Within DFT (PBEsol), Al$_4$AsP$_2$Sb (space group No. 8) (remark: doubtful) is found to have a hole mass (harmonic mean over directions) of 0.273 m_e. MoSSe (space group No. 187) was studied in PBE+D3(BJ), where its formation energy equals -0.83 eV/atom. Within PET-OMAD-S (machine-learned potential), Mg$_3$S$_5$SeZn$_3$ (space group No. 156) is found to have an elastic constant C44 of 38.66 GPa. In2GaScN4 (space group Pm) was studied in DFT (PBEsol), where its electron effective mass equals 0.17 m_e.